Simulation summary

a short-circuited IrAl/PbZr<sub>0.5</sub>Ti<sub>0.5</sub>O<sub>3</sub>/IrAl (001) heterostructure with Ir-terminated IrAl and with PbZr<sub>0.5</sub>Ti<sub>0.5</sub>O<sub>3</sub> in the tetragonal P4mm phase (17 cation planes thick, ending in PbO, ordered alloy, CsCl-type IrAl strained to fit the film, abrupt single-domain model) was studied in TASK on r2SCAN+rVV10 geometries (remark: not checked against measurements; the electrode is strained by up to 5.7%), where its E<sub>⊥</sub> in the film (normal to the film plane, negative if opposing P) equals 0.5 MV/cm.
Potassium impurity atoms dissolved in cubic trimolybdenum silicide (Mo<sub>3</sub>Si) (Pm-3n) (rich limits from the elemental reference phases or the onset of spontaneous vacancy formation, neglecting secondary compound phases) was studied in PBEsol on r2SCAN geometries (remark: the same calculation in r2SCAN missed its lab check), where its Q (V_Mo mechanism, equilibrium, Mo-rich, from the most stable site) equals 4.42 eV and its equilibrium activation energy for diffusion by the Mo vacancy mechanism, relative to its most stable site (Si-rich limit) equals 3.93 eV.
Within DFT-PBEsol, an isolated Co adatom on Pt(111) covered with 0.25 ML of S (remark: the same calculation in r2SCAN+rVV10 missed its lab check on metal adatoms; the added element's arrangement is assumed) is found to have an adatom binding energy relative to the free atom (negative = bound) of -4.025 eV.
cubic CuZn (Pm-3m) (under uniaxial tension along [111], all other stress components relaxed) was studied in DFT-r2SCAN (remark: past the first instability in r2SCAN), where its length of the most stretched Cu–Zn bond at 20% tensile strain equals 3.034 Å.
Within DFT-r2SCAN, Bi substituting for Ru in amorphous Ru<sub>50</sub>Zr<sub>50</sub> (unweighted average over sites) (remark: not checked against measurements; a learned potential made the glass; sites were chosen for an easy hop of the host's atom) is found to have a dopant–vacancy pair binding energy, adjacent Ru vacancy, positive if attractive of 0.34 eV.
zb-GaN:Ca,Nb with Ca on 8.33% and Nb on 4.17% of cation sites (stress-free, Ga<sub>42</sub>Ca<sub>4</sub>Nb<sub>2</sub>N<sub>48</sub> SQS supercell, one configuration) was studied in DFT (LDA) (remark: not checked against measurements), where its energy difference from the wurtzite phase, E − E<sub>wurtzite</sub> equals 63.4 meV per formula unit.
Within transition-state theory with Eckart tunneling on ωB97M-V//ωB97X-D3(BJ), the gas-phase protolysis Pt(CH3)(cod)I + HI → Pt(cod)I2 + CH4 (cod: 1,5-cyclooctadiene) (remark: this method missed its lab check on rates) is found to have a log10(k<sub>∞</sub>/k<sub>coll</sub>) at 100 °C of -13.1, a log10(k<sub>∞</sub>/k<sub>coll</sub>) at 200 °C of -11.4, a log10(k<sub>∞</sub>/k<sub>coll</sub>) at 300 °C of -10.3 and a log10(k<sub>∞</sub>/k<sub>coll</sub>) at 400 °C of -9.5.
An N atom (bonded to 3 C; one of 2 alike) of intact adsorbed 1,3-dimethylimidazol-2-ylidene on pristine Co(0001) (1.19 nm⁻² coverage) was studied in RPBE ΔSCF on r2SCAN+rVV10 geometries (remark: its lab check passed, but had no case like this; the hole is probably overscreened in this small cell), where its N 1s core-level binding energy (CLBE, Fermi-level reference, aligned to one measured peak) equals 400.59 eV.
near-interface Si dangling bond (back bonds: 2 Si, 1 O) in HfSiO<sub>4</sub> on Si(001) (0.7 Å into the Si from interface 1, the upper (001) face of Si against HfSiO4, total charge 0, reaction: Si-H + H′2 → Si-H′ + HH′) was studied in HSE06 + transition-state theory with a kT/h prefactor (remark: one path at one site in one model; the products have a lower arrangement; this method missed its lab check), where its common logarithm of the zero-point-corrected back-reaction rate in s⁻¹ at 125 °C equals -10.5 and its common logarithm of the zero-point-corrected back-reaction rate in s⁻¹ at 400 °C equals -0.7.
Within LAK on r2SCAN geometries, Zr-doped MgZnO<sub>2</sub> (Pmc2₁), 12.5% Zr_Zn, 2.6×10²¹ cm⁻³ (ordered alloy, periodically repeated neutral dopants, lattice constants fixed at the undoped r2SCAN values, no SOC) (remark: not checked against measurements; the host is distorted throughout the cell; the conduction band edge is ill-defined) is found to have an E(lowest split CBM level, doped) − E<sub>CBM</sub>(undoped) of -1.468 eV, a spectral weight of the lowest sublevel of the split CBM of 32 %, an E(2nd-lowest split CBM level, doped) − E<sub>CBM</sub>(undoped) of 1.263 eV and a spectral weight of the second-lowest sublevel of the split CBM of 46 %.
The etch step *WF5 + *F → WF6(g) (the W is an adatom, and takes F from the terrace) on (110) surface of tungsten carrying 0.9 F per nm² on the terrace (lateral cell area of 1.13 nm²) was studied in RPBE//r2SCAN+rVV10 (remark: not checked against measurements; a higher saddle may lie on the way; its electronic state is in doubt; the path was followed in a higher electronic state; the saddle may be that of another motion), where its E<sub>a</sub>,rev (from the adsorbed products) equals 0.50 eV.
The point defect In<sub>Hf</sub> in ferroelectric orthorhombic hafnia (charge 0, spin 1/2, about C1 symmetry, nucleus: O with 1 In at 2.07 Å and 2 Hf at 2.08 to 2.14 Å, 2.91 Å from the atom with the most spin) was studied in DD-PBE0 on HSE06 geometries (remark: a lower, rearranged state exists; the electron may be partly the host's own), where its a<sub>iso</sub>(¹⁷O) equals -3.93 MHz, its anisotropic ¹⁷O hyperfine coupling constant b (A∥ = a + 2b) equals -5.15 MHz, its oxygen-17 quadrupole coupling constant (QCC) equals -3.31 MHz and its Voronoi spin population of the atom equals 0.028 electrons.
the protolytic elimination of HF from PtF<sub>6</sub> + CH<sub>3</sub>SH to form Pt(CH<sub>3</sub>S)F<sub>5</sub> in the gas phase was studied in ωB97M-V//ωB97X-D3(BJ), where its ratio of the Eckart tunneling-corrected to the uncorrected rate constant for the highest TS at 100 °C equals 1, its ratio of the Eckart tunneling-corrected to the uncorrected rate constant for the highest TS at 200 °C equals 1, its ratio of the Eckart tunneling-corrected to the uncorrected rate constant for the highest TS at 300 °C equals 1 and its ratio of the Eckart tunneling-corrected to the uncorrected rate constant for the highest TS at 400 °C equals 1.
Within DFT-PBEsol, the Co monomer on Al(111) with a quarter of the first-layer atoms replaced by Cu (remark: the same calculation in r2SCAN+rVV10 missed its lab check on metal adatoms; the adatom is metastable, as it's lower once it enters or rearranges the surface; functionals disagree on its spin; the added element's arrangement is assumed) is found to have an adatom binding energy relative to the free atom (negative = bound) of -4.178 eV.
The Se<sub>Si</sub>–B<sub>Si</sub> complex in diamond cubic silicon (Fd-3m) (spin state with total moment 0 μB for defect charge +1 and 1 μB for defect charge 0) was studied in DD-r2SCAN, where its ΔQ (+1/0) equals 0.45 amu^½ Å and its largest atomic displacement between the +1 and 0 charge states equals 0.02 Å.
Within DFT-HSE06, interstitial B in GeAsSe (Pnna) (remark: a lower state may be missing; a charge may not be stable; this method missed its lab check) is found to have a (0/-) defect level above the top of the valence band of 1.43 eV, a (0/-) defect level below the bottom of the conduction band of 0.86 eV, a (-/3-) defect level above the top of the valence band of 2.01 eV and a (-/3-) defect level below the bottom of the conduction band of 0.28 eV.
The O<sub>Se</sub>–O<sub>Se</sub> complex in 2H-tungsten diselenide (P6<sub>3</sub>/mmc) (2H polytype, at the measured lattice, charge 0, D3h symmetry, local vibrational mode: the 3rd highest of 4, shared by the defect's O and O, 2-fold degenerate) was studied in DFT-HSE06, where its harmonic wavenumber ν̃ equals 492 cm-1.
The reaction O-SnBr3* + H2O → O-SnBr2(OH)* + HBr (co-reactant's ligand exchange; following O-H* + SnBr4 → O-SnBr3* + HBr; the grafted Sn is bonded to one O and one OH of the surface) on bixbyite-structure In<sub>2</sub>O<sub>3</sub>(111) surface hydroxylated with 3.4 bridge-bonded OH per nm² (1.78 nm² slab cell) was studied in ωB97M-V//r2SCAN+rVV10 (remark: not checked against measurements), where its energy of adsorption before reaction, with negative values for bound states equals -1.06 eV, its reaction energy ΔE, separated reactants → separated products equals 0.71 eV, its reaction energy to the adsorbed product state, referenced to the separated reactants, before desorption equals 0.42 eV and its desorption energy E<sub>des</sub> (gaseous product) equals 0.29 eV.
V_O–Cl complex near the a-ZrO<sub>2</sub>/a-Al<sub>2</sub>O<sub>3</sub> interface (distance from interface 1 into the amorphous Al<sub>2</sub>O<sub>3</sub>: 0.1 Å) was studied in DFT-HSE06 (remark: one site in one model; the glass itself may hold the carrier; this method missed its lab check), where its E(+1/0) − E<sub>V</sub>, with E<sub>V</sub> of amorphous ZrO<sub>2</sub> equals 4.54 eV and its E(0/-1) − E<sub>V</sub>, with E<sub>V</sub> of amorphous ZrO<sub>2</sub> equals 4.97 eV.
Within DFT (LDA), polar orthorhombic (Pca21) HfO<sub>2</sub> with Mg on 6.25% of the cation sites and W on 6.25% of the cation sites (cell and ions relaxed to zero stress, single Hf<sub>28</sub>Mg<sub>2</sub>W<sub>2</sub>O<sub>64</sub> SQS cell, single-domain state, 1 along the long axis, 3 along P measured from the fluorite phase) (remark: not checked against measurements) is found to have a stiffness coefficient C44 of 90 GPa, a stiffness coefficient C55 of 92 GPa and a stiffness coefficient C66 of 129 GPa.
Within RPBE//r2SCAN+rVV10, the removal of one surface atom as GaBr(g) on GaAs(110) slab with 4.4 HBr per nm² adsorbed on its originally bare surface (lateral cell area of 1.35 nm²) (remark: not checked against measurements; an upper bound) is found to have a removal energy of the most easily removed site found, with surface species providing any ligands of 1.89 eV.
Within DFT-HSE06, the Ge<sub>Zr</sub>–Al<sub>Zr</sub> complex in monoclinic zirconium dioxide (charge 0, spin 1/2, about C1 symmetry, nucleus: O with 1 Al at 1.96 Å and 2 Zr at 2.02 to 2.04 Å, 2.5 Å from the atom with the most spin) (remark: a lower, rearranged state exists) is found to have a smallest-magnitude principal value of the ¹⁷O hyperfine tensor of -0.85 MHz, an intermediate-magnitude principal value of the ¹⁷O hyperfine tensor of -1.00 MHz, a ¹⁷O A-tensor eigenvalue of largest magnitude of -24.2 MHz and a core-polarization contribution to the ¹⁷O isotropic hyperfine coupling constant of 6.22 MHz.
The reaction PCl3(g) → PCl2* + Cl* (dissociative adsorption; PCl2 goes to the Ge adatom and Cl to the Ge rest atom) at an adatom and the nearest rest atom (bare Ge and bare Ge) on clean germanium (111) surface with a 2×2 array of adatoms (1.66 nm² slab cell) was studied in transition-state theory on RPBE//r2SCAN+rVV10 (remark: r2SCAN+rVV10 missed its lab check on barriers; a barrierless path may exist), where its log10 of the number of barrier crossings per second per free site from the gas at 1 Torr, 300 °C equals -5.7, its log10 of the number of barrier crossings per second per free site from the gas at 1 Torr, 400 °C equals -4.6 and its log10 of the number of barrier crossings per second per free site from the gas at 1 Torr, 500 °C equals -3.8.
Within harmonic transition-state theory on r2SCAN+rVV10//rev-vdW-DF2, the surface reaction cyclo[C(CF<sub>3</sub>)CHC(CF<sub>3</sub>)OSiHO](ads) → cyclo[C(CF<sub>3</sub>)CHC(CF<sub>3</sub>)OSiO](ads) + H(ads) on Ir(111) (remark: the same calculation in rev-vdW-DF2 missed its lab check on barriers; the saddle is mainly another motion than the bond's breaking) is found to have a log10 k<sub>f</sub>(200 °C) in s⁻¹ of 4.6, a log10 k<sub>f</sub>(300 °C) in s⁻¹ of 6.1, a log10 k<sub>f</sub>(400 °C) in s⁻¹ of 7.2 and a log10 of the reverse rate constant in s⁻¹ at 300 °C, per site at unit coverages of 7.0.
Within PBE0-D3(BJ)//ωB97X-D3(BJ), the gas-phase dissociative ionization e⁻ + PtMe3(NH2) → PtMe3 + NH2⁺ + 2 e⁻ (remark: not checked against measurements) is found to have a reaction threshold energy from thermochemistry at 0 K of 13.58 eV.
Within LAK on r2SCAN geometries, an O atom (bonded to 2 Ga and 1 Zn; 3.56 Å from the defect) at interstitial H (charge -1; as a hydroxyl; nearest metals Zn at 2.4 Å, Zn at 2.4 Å, Zn at 2.5 Å, Zn at 2.6 Å and Ga at 2.7 Å) in Ga-Zn-O in the amorphous phase (Ga:Zn at. ratio 1:1) (remark: such values missed their lab check; a learned potential made the glass; metals trap two of the electrons; includes a lasting rearrangement of the glass) is found to have a ¹⁷O quadrupolar coupling constant C_Q of 5.06 MHz.
Within rev-vdW-DF2, the reaction Al(N(CH3)2)2(Me-amd)* → Al(N(CH3)2)2* + Me-amd* on Al-terminated NiAl(100) (Me-amd: N,N'-dimethylacetamidinate) (remark: this method missed its lab check; the barrier may be far too high, as the path may not begin at the reactant's lowest pose) is found to have an activation barrier relative to the adsorbed reactant of 0.69 eV and an E<sub>TS</sub> relative to the gas-phase reactant of -3.34 eV.
Bi_i in amorphous Ru<sub>70</sub>Ta<sub>30</sub> (inserted into the largest voids, then relaxed, average over sites) was studied in DFT-r2SCAN (remark: a learned potential made the glass), where its net atomic charge of Bi from Bader analysis, saddle point of the easiest hop equals 0.03 e, its Bader volume of Bi at the transition state of the easiest hop equals 20.1 Å³, its local magnetic moment of Bi at the transition state of the lowest-barrier jump equals 0 Bohr magnetons and its NN distance of Bi (saddle point, lowest-barrier hop) equals 2.61 Å.
thermal atomic layer deposition of MoSi<sub>2</sub> on the Si-terminated (10-11) surface of hexagonal MoSi<sub>2</sub> using Mo(C<sub>6</sub>H<sub>6</sub>)<sub>2</sub> followed by SiH<sub>3</sub>N(CH<sub>3</sub>)<sub>2</sub> (doses: 10 Pa for 2 s then 100 Pa for 10 s, with 5 s purges) was studied in a mean-field microkinetic model on optB88-vdW//rev-vdW-DF2 (worse than guessing on published processes) (remark: this model missed its lab check; the model has no sink for the precursor's carbon, so any that stays limits growth; no growth of MoSi2, with solid SiC favoured; that may be false, as this functional puts deposition too far uphill; the lack of growth may be false, as a ligand can't leave in the model), where its net growth per cycle (GPC) of Mo at 100 °C equals 0.00 atoms/nm² and its net growth per cycle (GPC) of Si at 100 °C equals 0.00 atoms/nm².
Within optB86b-vdW on r2SCAN geometries, the point defect Sn<sub>Si</sub> in hexagonal palladium silicide (Pd<sub>2</sub>Si) (P-62m) (energetically preferred site among the inequivalent ones) (remark: not checked against measurements) is found to have a heat of solution of tin (references: bulk Sn and bulk Si) of 0.48 eV.
Within LAK on r2SCAN geometries, a Zn atom (bonded to 4 O; 3.49 Å from the defect) at an O vacancy holding two H (charge 0; as two H on metals; the missing O was bonded to 3 In and 1 Zn; nearest metals In at 1.7 Å, Zn at 2.3 Å, In at 2.4 Å, In at 2.7 Å and In at 3.6 Å) in In-Zn-O in the amorphous phase (In:Zn at. ratio 1:3) (remark: such values missed their lab check; a learned potential made the glass) is found to have a zinc-67 quadrupolar coupling C_Q of 26.1 MHz.
the aqueous conversion of [Mn(NH3)5(H2O)]³⁺ (octahedral, quintet) to [Mn(NH3)5(H2O)]³⁺ (octahedral, triplet) was studied in ωB97M-V/SMD//B3LYP-D4 with no outer waters (remark: not checked against measurements), where its change in standard Gibbs free energy at 25 °C equals 42.5 kJ mol⁻¹.